First-principles data

With PBEsol on HSE06 geometries, we obtain for the point defect Pd_{Si} in β-Si3N4 (charge +1, spin 1/2, about Cs symmetry, nucleus: N with 3 Si at 1.73 to 1.74 Å, 4.51 Å from the atom with the most spin, mean of 2 alike) an isotropic ¹⁴N hyperfine coupling a of 3.15 MHz, an axial ¹⁴N hyperfine coupling b (A∥ = a + 2b) of 1.70 MHz, a quadrupole coupling eQVzz/h of ¹⁴N of -1.85 MHz and a net spin on the atom (in its Voronoi cell) of 0.032 electrons.
With PBEsol on HSE06 geometries, we obtain for Ga on Al's site next to a vacancy of Al in wurtzite AlN (P63mc) (charge 0, spin 3/2, about Cs symmetry, nucleus: N with 2 Al at 1.86 Å and 1 Ga at 1.92 Å, 3.44 Å from the atom with the most spin) an isotropic ¹⁴N hyperfine coupling a of 8.46 MHz, an axial ¹⁴N hyperfine coupling b (A∥ = a + 2b) of 9.25 MHz, a quadrupole coupling eQVzz/h of ¹⁴N of 3.50 MHz and a net spin on the atom (in its Voronoi cell) of 0.624 electrons.
With DD-PBE0 on HSE06 geometries, we obtain for the (Sc_{Ga} + Cd_{Ga}) complex in wurtzite GaN (P63mc, #186) (charge 0, spin 1/2, about Cs symmetry, nucleus: N with 2 Ga at 1.89 Å, 1 Sc at 2.04 Å and 1 Cd at 2.14 Å, 3.49 Å from the atom with the most spin) an isotropic ¹⁴N hyperfine coupling a of 1.25 MHz, an axial ¹⁴N hyperfine coupling b (A∥ = a + 2b) of 3.52 MHz, a quadrupole coupling eQVzz/h of ¹⁴N of -1.32 MHz and a net spin on the atom (in its Voronoi cell) of 0.066 electrons.
Calculations on C on N's site next to Si on B's site in h-BN (P63/mmc) (at the measured lattice, charge +1, spin 1/2, about Cs symmetry, nucleus: N with 3 B at 1.44 to 1.46 Å, 2.57 Å from the atom with the most spin, mean of 2 alike) with PBEsol on HSE06 geometries yield an isotropic ¹⁴N hyperfine coupling a of 0.35 MHz, an axial ¹⁴N hyperfine coupling b (A∥ = a + 2b) of 1.27 MHz, a quadrupole coupling eQVzz/h of ¹⁴N of -0.52 MHz and a net spin on the atom (in its Voronoi cell) of 0.025 electrons.